Simulation summary

formula, space group, theory, absorption cross section per unit volume of a small sphere in water from 400 to 700 nm [μm²/μm³], absorption cross section per unit volume of a small sphere in water from 700 to 1350 nm [μm²/μm³]
Au2 P4 Sr3, No. 12, r2SCAN, 15, 6.3
Mg2Pd3Cu, P4/mmm, r2SCAN, 24, 4.7
Ca4AgAu3, Pmm2, r2SCAN, 37, 6.8
Pd4 Zn3 Zr1, No. 166, r2SCAN, 17, 6.9
Al3 Ga5 Sr2, No. 72, r2SCAN, 9.5, 4.4
Ca6 Pd5 Sn1, No. 71, r2SCAN, 42, 4.4
Ga2 Nb2 Ti1, No. 127, r2SCAN, 13, 5.9
Y2Pd3Zn, P63/mmc, r2SCAN, 17, 5.3
Co1 Rh1 Ta2, No. 123, r2SCAN, 12, 4.6
As3 Ca2 Rh4 Sb1, No. 115, r2SCAN, 25, 6.4
Sr2AlSn2, Ibam, r2SCAN, 13, 7.4
MgAu5Zn6, Immm, r2SCAN, 13, 2.3
Ni6 Ta1 W1, No. 25, r2SCAN, 7.9, 3.1
Ba3 Pt2 Zn4, No. 12, r2SCAN, 25, 6.9
Al2 Ca1 Cu5, No. 71, r2SCAN, 27, 1.9
Ca1 Ir1 O3, No. 167, r2SCAN, 12, 14